{"compound": "an O vacancy near the interface of nitrided SiO2 on the polar faces of 4H-SiC", "system": "0.4 Å into the amorphous SiO2 from interface 1, the Si face, (0001), of 4H-SiC against nitrided SiO2, total charge 0, reaction: Si-Si + HCl → Si-Cl + H-Si", "method": "HSE06", "remark": "one path at one site in one model; may include a change elsewhere in the stack; not checked against measurements", "ΔE‡ (forward) [eV]": 0.86, "reverse barrier [eV]": 1.85, "energy of reaction (final minus initial state) [eV]": -0.99}